| Compound | Case | Theory | Remark | ²H quadrupole coupling constant C_Q [MHz] | Asymmetry parameter η of the electric field gradient tensor |
|---|---|---|---|---|---|
| InGaZnO4 (amorphous, low density, 4.75 g/cm³) | H atom (neighbours Zn at 1.64 Å (which has 3 O), In at 2.12 Å (4 O), Zn at 2.13 Å (4 O); nearest O at 2.48 and 2.61 Å) at interstitial H (charge -1; as H on metal; nearest metals Zn at 1.6 Å, In at 2.1 Å, Zn at 2.1 Å, Ga at 3.0 Å and In at 3.2 Å) | r2SCAN | such values missed their lab check, which had only other elements; a learned potential made the glass; usually not the lowest form at this charge | 0.050 | 0.58 |